Calculations on stannite Cu$_2$ZnSiTe$_4$ with ensemble Monte Carlo (on r2SCAN's valleys corrected by HSE06) yield an electron drift velocity v$_d$ at E = 20 kV/cm of 0.837 10⁷ cm/s.
With ensemble Monte Carlo (on r2SCAN's valleys corrected by HSE06), we obtain for CsSb2S4 (space group P-1) an electron drift velocity v$_d$ at E = 20 kV/cm of 0.077 10⁷ cm/s.